First-principles data

| formula | system | functional | remark | log10 of the reverse reaction rate per site in s⁻¹ at unit coverages and 300 °C |
|---|---|---|---|---|
| reaction Rh(MeCp)(chd)* → Rh(cyclo[CH2CHCHCHCHCH])(MeCp)* + H* on Rh(100) | chd: 1,3-cyclohexadiene | harmonic transition-state theory on optB88-vdW//rev-vdW-DF2 | the same calculation in rev-vdW-DF2 missed its lab check on barriers; a bond is so stretched that an adsorbate may be little more than its pieces; a lower path, on which other bonds change too, may exist | -20.4 |